{"compound": "one Fe atom on free-standing monolayer 1H-MoSe2 with one Se vacancy in the upper face", "system": "where it lands from below", "method": "r²SCAN+rVV10", "remark": "this method missed its lab check", "h above the central plane of the sheet [Å]": -2.68}
{"compound": "gaseous AlCl(NMe2)", "system": "name: chloro(dimethylamido)aluminium", "method": "B2GP-PLYP-D3(BJ)//ωB97X-D3(BJ)", "remark": "not checked against measurements", "vertical IP [eV]": 8.06, "first adiabatic ionization energy [eV]": 7.06, "electron affinity at the fixed neutral geometry [eV]": 1.17, "adiabatic electron affinity [eV]": 1.65, "vertical detachment energy of the anion [eV]": 2.09}
{"compound": "near-interface oxygen vacancy in a-Al2O3/a-In3GaZn2O8", "system": "0.6 Å into the a-In3GaZn2O8 from interface 2", "method": "TASK", "remark": "one site in one model; a metastable level in HSE06; the glass itself may hold the carrier; the same calculation in HSE06 missed its lab check", "(+1/0) charge transition level above the VBM of amorphous In3GaZn2O8 [eV]": 1.15}
{"compound": "the reaction HCN* → CH* + N* on N-terminated ε-TaN(10-11)", "method": "r²SCAN+rVV10//rev-vdW-DF2", "remark": "the same calculation in rev-vdW-DF2 missed its lab check; the barrier may be too low, as DFT didn't follow the whole path", "reaction barrier measured from the adsorbed reactant [eV]": 2.20, "apparent activation barrier, referenced to the gas-phase reactant [eV]": -1.45}
{"compound": "amorphous In-Ga-Zn-O (In:Ga:Zn = 5:1:3)", "system": "O atom (bonded to 2 In and 2 Zn; 3.65 Å from the defect) at an O vacancy holding one H (charge -1; as H on metal; the missing O was bonded to 1 Ga and 2 Zn; nearest metals In at 1.6 Å, In at 1.8 Å, Zn at 1.9 Å, Zn at 3.5 Å and In at 3.6 Å)", "method": "DFT (r2SCAN)", "remark": "such values missed their lab check; a learned potential made the glass; it may ionize in a larger cell; metals trap two of the electrons, and in HSE06 such forms are almost never as stable as charge +1", "¹⁷O QCC (C_Q) [MHz]": 0.83, "EFG asymmetry parameter η": 0.58}
{"compound": "gas-phase addition MoO2(acac)2 + HCl → MoO(acac)2(OH)Cl", "system": "acac: acetylacetonate", "method": "ωB97M-V//ωB97X-D3(BJ)", "κ_Eck at 100 °C for the highest-lying TS": 1, "κ_Eck at 200 °C for the highest-lying TS": 1, "κ_Eck at 300 °C for the highest-lying TS": 1, "κ_Eck at 400 °C for the highest-lying TS": 1}
{"compound": "a-InGaZnO4", "system": "O atom (bonded to 1 Ga and 2 Zn; to 2 Ga and 2 Zn without the defect; 2.27 Å from the defect) at an O vacancy holding one H (charge +1; as H on metal; the missing O was bonded to 1 In, 1 Ga and 2 Zn; nearest metals Zn at 2.1 Å, Ga at 2.1 Å, In at 2.1 Å, Zn at 2.3 Å and Zn at 3.3 Å)", "method": "LAK on r²SCAN geometries", "remark": "such values missed their lab check; a learned potential made the glass; the sign means little, as η is near 1", "¹⁷O QCC (C_Q) [MHz]": 3.94}
{"compound": "diffusion of the Si self-interstitial along the coincidence interface of Si-terminated NiSi2(111) with Si-terminated 3C-SiC(111)", "system": "9:13 heterointerface supercell, azimuthal angle 13.9°, misfit strain of 2.9% and 2.9% accommodated in SiC", "method": "RPBE", "remark": "the same calculation in r2SCAN missed its lab check; an idealized interface; the defect's lowest form includes an antisite, and might come apart", "energy of the defect at the boundary minus that of the same defect in bulk NiSi2 [eV]": -2.45}